Calculated properties

NaCl-type zinc(II) selenide / LAK / E_f -0.49 eV/atom; vs experimental value: ZnSe (F-43m): formation enthalpy -163 kJ/mol
calcium titanium oxide (R-3, no. 148) / PBEsol / E_f -3.23 eV/atom; vs experimental value: CaTiO3 (orthorhombic perovskite, Pnma): formation enthalpy -1660.6 kJ/mol (298 K)
KYTe2 (R-3m, no. 166) / PET-MAD-S 1.6 (machine-learned potential) / E_f -1.71 eV/atom
AlNbC2 (R-3m, no. 166) / PBE / E_f -0.08 eV/atom
WSiC2 (R3m) / LAK (remark: doubtful: it includes the strain energy of another functional's geometry) / E_f 0.32 eV/atom
Zr2CN (R-3m, no. 166) / PBE (remark: doubtful: it includes the strain energy of another functional's geometry) / E_f -1.38 eV/atom
ordered HfSi0.75Ge0.25S (I-42m, no. 121) / PBEsol / E_f -1.24 eV/atom
NaCl-type lanthanum monosulfide / PBEsol / E_f -2.26 eV/atom; vs experimental value: formation enthalpy -472.4 kJ/mol (cubic, 298 K)
platinum monosulfide (P42/mmc, no. 131) / r2SCAN / E_f -0.55 eV/atom; vs experimental value: formation enthalpy -81.6 kJ/mol, or -0.423 eV/atom (cooperite)
Zr3TaC4 (Pm-3m) / PET-OMAD-S (machine-learned potential) / E_f -0.91 eV/atom
K2CdCl4 (I4/mmm) / vdW-DF2 / E_f -1.90 eV/atom
BPSe4 (I-4, no. 82) / PBEsol / E_f -0.08 eV/atom
LaY3S4 (Pm-3m) / PBEsol / E_f -2.13 eV/atom
TiV2B6 (R-3m, no. 166) / LDA / E_f -0.91 eV/atom
Ag3Au (Fm-3m, no. 225) / PET-OMAD-S (machine-learned potential) / E_f 0.00 eV/atom
Y3TiN4 (Pm-3m, no. 221) / PBEsol / E_f -1.73 eV/atom
B4P3N (P-43m) / PET-OMat-S (machine-learned potential) / E_f -0.29 eV/atom
L12 PdPt3 / SevenNet-l3i5 (machine-learned potential) / E_f -0.03 eV/atom
GaAl2N2As (I-4m2, no. 119) / PBE / E_f -0.48 eV/atom
NiAgRh2 (I4/mmm, no. 139) / PBEsol / E_f 0.29 eV/atom
Li7Zn (P-6m2, no. 187) / PET-OMAD-S (machine-learned potential) / E_f -0.03 eV/atom
GaAl2Sb2As (I-4m2, no. 119) / BLYP+D3 / E_f -0.45 eV/atom
SrGa2 (P6/mmm) / PBEsol / E_f -0.52 eV/atom
MgTi3B8 (P6/mmm, no. 191) / PET-OMAD-S (machine-learned potential) / E_f -0.86 eV/atom
InAl2As3 (P3m1, no. 156) / LDA (remark: doubtful: it includes the strain energy of another functional's geometry) / E_f -0.39 eV/atom
NaPCO (R3m, no. 160) / PBE (remark: doubtful: it relaxed to a cell whose proportions differ from the given one's by over 8%) / E_f -0.53 eV/atom
MoAg (P4/nmm) / AM05 / E_f 0.42 eV/atom
HfGe3O8 (Immm, no. 71) / PBEsol / E_f -2.18 eV/atom
tetragonal calcium acetylide / PBE / E_f -0.07 eV/atom; vs experimental value: formation enthalpy -59.8 kJ/mol, or -0.207 eV/atom (C11, 298 K)
Y3AgIr2 (P-3m1, no. 164) / PBEsol / E_f -0.67 eV/atom
LiAuSn (P63/mmc, no. 194) / r²SCAN+rVV10 / E_f -0.44 eV/atom
MoPdSi2 (P4/mmm, no. 123) / PET-OMat-S (machine-learned potential) / E_f -0.26 eV/atom